DFT results

Calculations on a single In adatom on Pd(100) with GGA-PBEsol yield a distance to the closest Pd atom at the energetically most favorable site of 2.64 Å, a zad − z_top(clean) at the lowest-energy site of 1.77 Å, a q_Bader at the most stable adsorption site of 0.56 e and a magnitude of the Hirshfeld atomic spin population N↑ − N↓ of the adatom at the minimum-energy site of 0.00 μ_B.